Computed values

## reaction AlH(N(CH3)3)* → AlH* + N(CH3)3* on Al/Cu-terminated θ-CuAl2(101)
harmonic transition-state theory on optB88-vdW//rev-vdW-DF2 results
remark: the same calculation in rev-vdW-DF2 missed its lab check on barriers
log10 of the forward rate constant in s⁻¹ at 200 °C: 6.2
log10 of the forward rate constant in s⁻¹ at 300 °C: 7.5
log10 of the forward rate constant in s⁻¹ at 400 °C: 8.4
log10 of the reverse rate constant in s⁻¹ at 300 °C, per site at unit coverages: 8.5

## bond scission of adsorbed CH3CH2CH2 that gives CH3CHCH2* and H* on platinum (111)
harmonic transition-state theory on optB88-vdW//rev-vdW-DF2 results
remark: the same calculation in rev-vdW-DF2 missed its lab check on barriers
log10 of the forward rate constant in s⁻¹ at 200 °C: 6.5
log10 of the forward rate constant in s⁻¹ at 300 °C: 7.6
log10 of the forward rate constant in s⁻¹ at 400 °C: 8.4
log10 of the reverse rate constant in s⁻¹ at 300 °C, per site at unit coverages: 4.9

## reaction Hf(N(CH3)2)(NH2)(Cp)* → Hf(HN(CH3)2)Cp(NH)* on Hf/N-terminated HfN(100)
harmonic transition-state theory on r2SCAN+rVV10//rev-vdW-DF2 results
remark: the same calculation in rev-vdW-DF2 missed its lab check on barriers
log10 of the forward rate constant in s⁻¹ at 200 °C: -8.0
log10 of the forward rate constant in s⁻¹ at 300 °C: -4.3
log10 of the forward rate constant in s⁻¹ at 400 °C: -1.6
log10 of the reverse rate constant in s⁻¹ at 300 °C: 8.4

## loss of one O atom from adsorbed MoO2Br2 to the Mo(110) surface, leaving MoOBr2* and O*, at a boron precoverage of 23.2 atoms per nm², 1.12 nm² cell
harmonic transition-state theory on r2SCAN+rVV10//rev-vdW-DF2 results
remark: the same calculation in rev-vdW-DF2 missed its lab check on clean surfaces' barriers; a ligand has nearly left the adsorbed molecule; may be too fast, as any rise to the separated fragments isn't counted
log10 of the forward rate constant in s⁻¹ at 200 °C: 9.2
log10 of the forward rate constant in s⁻¹ at 300 °C: 9.8
log10 of the forward rate constant in s⁻¹ at 400 °C: 10.2

## Al(CH3CH(CH2)CH3)2(Cp)(a) → Al(CH3CH(CH2)CH3)(Cp)(a) + CH3CH(CH2)CH3(a) on aluminum-terminated NiAl(100)
harmonic transition-state theory on r2SCAN+rVV10//rev-vdW-DF2 results
remark: the same calculation in rev-vdW-DF2 missed its lab check on barriers; a bond is so stretched that an adsorbate may be little more than its pieces; an adsorbate's ring lies on the surface, and has nearly left its metal
log10 of the forward rate constant in s⁻¹ at 200 °C: 6.1
log10 of the forward rate constant in s⁻¹ at 300 °C: 7.2
log10 of the forward rate constant in s⁻¹ at 400 °C: 7.9

## the reaction IrF6* → IrF5* + F* on Ir(111) precovered with 15.5 Zn per nm², 1.03 nm² cell
harmonic transition-state theory on r2SCAN+rVV10//rev-vdW-DF2 results
remark: the same calculation in rev-vdW-DF2 missed its lab check on clean surfaces' barriers; may be too fast, as any rise to the separated fragments isn't counted
log10 of the forward rate constant in s⁻¹ at 200 °C: 10.9
log10 of the forward rate constant in s⁻¹ at 300 °C: 11.3
log10 of the forward rate constant in s⁻¹ at 400 °C: 11.5
log10 of the fraction of gas-phase collisions with the surface that lead to reaction at 300 °C: 0.0

## surface step CHC(O)O* + O* → CC(O)O* + OH* on the (100) face of rhodium
harmonic transition-state theory on r2SCAN+rVV10//rev-vdW-DF2 results
remark: the same calculation in rev-vdW-DF2 missed its lab check on barriers
log₁₀(k_1/s⁻¹), forward step, per site with θ = 1 for each adsorbed reactant, T = 200 °C: 3.8
log₁₀(k_1/s⁻¹), forward step, per site with θ = 1 for each adsorbed reactant, T = 300 °C: 5.4
log₁₀(k_1/s⁻¹), forward step, per site with θ = 1 for each adsorbed reactant, T = 400 °C: 6.4
log10 of the reverse rate constant in s⁻¹ at 300 °C, per site at unit coverages: 5.6

## the reaction Si2H6* → SiH3SiH2* + H* on Ni/Si-terminated NiSi(111) precovered with 1.9 dmap per nm², 1.54 nm² cell, dmap: 1-dimethylamino-2-propoxide
harmonic transition-state theory on r2SCAN+rVV10//rev-vdW-DF2 results
remark: the same calculation in rev-vdW-DF2 missed its lab check on clean surfaces' barriers; an adsorbed state may be short-lived; the layer has a lower arrangement that the search missed; the surface itself rearranges
log10 of the forward rate constant in s⁻¹ at 200 °C: 12.8
log10 of the forward rate constant in s⁻¹ at 300 °C: 12.9
log10 of the forward rate constant in s⁻¹ at 400 °C: 12.9